Calculated properties

Task: estimate the HSE06 hybrid DFT result for C2GaSTi4 [P-6m2].
Answer: calculated electronic band gap 0.0 eV

Q: What does DFT (PBEsol) give for LaO3Y [P21/m] (on the lattice of LaScO3)?
A: The calculated electronic band gap is 3.1 eV.

Q: What does r2SCAN meta-GGA give for Al3Cu2Ta [P4/mmm]?
A: The calculated electronic band gap is 0.0 eV.

Task: estimate the DFT-LDA result for Al4Ni2ScY [Amm2].
Answer: calculated electronic band gap 0.0 eV

Q: What does GW (G0W0@HSE06) give for Ca2OTe [P4/nmm]?
A: The calculated electronic band gap is 3.6 eV.

Task: estimate the HSE12s+SOC result for AgIn4Ni [P4/mmm].
Answer: calculated electronic band gap 0.0 eV

Task: estimate the HSE06 hybrid DFT result for Ag4CsKRb2S4 [C2/m].
Answer: calculated electronic band gap 1.3 eV

Task: estimate the HSE06 hybrid DFT result for Cr6PdPtN2 [Fm-3m].
Answer: calculated electronic band gap 0.0 eV

Q: What does WC give for Mg2Si2Y [P4/mmm] (-1.6% biaxial strain in the (001) plane)?
A: The calculated electronic band gap is 0.0 eV.

Task: estimate the HISS result for AgAuZn2Zr2 [P-6m2] (at 5 GPa).
Answer: calculated electronic band gap 0.0 eV

Q: What does r2SCAN meta-GGA give for AuK5O2Se [P4/mmm]?
A: The calculated electronic band gap is 1.7 eV.

Q: What does r²SCAN50 give for Al2As5In3 [R3m] (+4.5% uniaxial strain along [0001], other dimensions held)?
A: The calculated electronic band gap is 2.9 eV.

Task: estimate the DFT (PBEsol) result for Cs2ZrBr5I [I4mm] (+1.6% biaxial strain in the (100) plane, other dimensions held).
Answer: calculated electronic band gap 2.3 eV

Task: estimate the DFT (PBEsol) result for TiPt5P [P4/mmm] (+2.25% shear strain between [110] and [001]).
Answer: calculated electronic band gap 0.0 eV

Task: estimate the DD-r²SCANH result for Au2CsO4Rb [Amm2] (at 2 GPa).
Answer: calculated electronic band gap 4.6 eV

Task: estimate the HSE06 hybrid DFT result for Ag2AlF6Na [R-3].
Answer: calculated electronic band gap 4.4 eV